Computed values

When the (100) surface of TaNiAs (space group Pnma) (no spin) is calculated with r²SCAN, the γ_surf is 1.58 J m-2.

When the (211) B2 Co1 Fe4 Si1 surface (space group I4/mcm) is calculated with r²SCAN, the γ_surf is 2.35 J m-2.

We ran r²SCAN on the (112) B1 O8 P1 Zr2 surface (space group I-4) and found that its γ_surf is 0.56 J m-2.

We ran r²SCAN on the (114) Mn2 Mo1 O5 surface (space group I41/amd) (remark: may be polar) and found that its γ_surf is 0.62 J m-2.

We ran r2SCAN+rVV10 on the (100) ordered Hg0.2Zn0.8Se surface (space group P21) and found that its γ_surf is 0.43 J m-2.

When the (116) Se2 Te1 Zn3 surface (space group I-4m2) is calculated with r2SCAN+rVV10, the γ_surf is 0.48 J m-2.

We ran r²SCAN on the (11-2) O1 V1 surface (space group R-3m) and found that its γ_surf is 1.63 J m-2.

When the (120) surface of MnGeN2 (space group Pna21) is calculated with r²SCAN, the γ_surf is 1.74 J m-2.

When the (20-1) S1 Se2 Tl6 surface (space group C2/m) is calculated with r2SCAN+rVV10, the γ_surf is 0.22 J m-2.

When the (10-2) Cu1 Ni4 O5 surface (space group C2/m) is calculated with r2SCAN+U, the γ_surf is 0.96 J m-2.

We ran r²SCAN on the (100) Al5 Be4 In4 Li1 N20 Si6 surface (space group Pc) (remark: may be polar) and found that its γ_surf is 2.21 J m-2.

When the (110) Ir4 Pa1 Sb4 Sc3 surface (space group P-43m) is calculated with r²SCAN, the γ_surf is 1.26 J m-2.

We ran r²SCAN on the (112) Li1 Sb1 Se2 surface (space group Cm) and found that its γ_surf is 0.24 J m-2.

We ran r²SCAN on the (10-1) B4 Co4 Mn1 W3 surface (space group Pm) and found that its γ_surf is 3.55 J m-2.

We ran r²SCAN on the (101) Fe5 La1 P3 surface (space group Pnma) and found that its γ_surf is 1.30 J m-2.

We ran r²SCAN on the (11-1) Cr1 S1 surface (space group C2/c) (remark: may be polar) and found that its γ_surf is 0.92 J m-2.